First-principles data

At the DFT-r2SCAN level, an iodine interstitial defect in cubic RuSi [Pm-3m] (lowest-energy site, I kicks out Si and occupies its site, I coordinated by 8 Ru and 7 Si, host Si displaced off-lattice) shows a vibrational energy ħω of I in the fixed host (lowest of three modes) of 21 meV, a vibrational energy ħω of I in the fixed host (middle of three modes) of 22 meV and a vibrational energy ħω of I in the fixed host (highest of three modes) of 22 meV.
At the DFT-r2SCAN level, an In atom (with a share of the trapped electrons; neighbours O at 2.08, 2.09, 2.15 and 2.22 Å; nearest metal In at 3.08 Å; 2.03 Å from the defect) at an O vacancy (charge 0; the missing O was bonded to 4 In; nearest metals In at 1.8 Å, In at 2.0 Å, In at 2.4 Å, In at 2.7 Å and In at 3.6 Å) in amorphous InGaZnO_x (In/Ga/Zn molar ratio 4/1/1) (remark: such values missed their lab check, which had only other elements; a learned potential made the glass; it may ionize in a larger cell) shows a quadrupole coupling C_Q of ¹¹⁵In of 291 MHz and a field-gradient asymmetry η of 0.35.
At the r²SCAN molecular dynamics level, one impact of a neutral 50 eV Ar atom on reconstructed, unterminated β-Si3N4(0001) slab (incident at 75° from the normal, on a line that passes 0.98 Å from N at the top and 1.38 Å from Si 0.6 Å below the top, slab at 0 K, depths below the host's highest atom, negative above it) (remark: one trajectory, not a mean) shows a depth of the projectile (at 0.8 fs) of -3.21 Å, a depth of the projectile (at 5 fs) of -3.04 Å, a depth of the projectile (at 9.2 fs) of -2.87 Å, a depth of the projectile (at 13.4 fs) of -2.71 Å, a depth of the projectile (at 17.6 fs) of -2.54 Å and a depth of the projectile (at 21.8 fs) of -2.38 Å.
According to ωB97M-V//r²SCAN+rVV10, the reaction ZnBr2* → ZnBr2(g) at the added Zn atom (originally bonded to 5 F) on ZnF2(110) plus one ZnF2 unit (1.65 nm² surface cell) (remark: not checked against measurements) has a desorption energy of the etch product of 1.74 eV.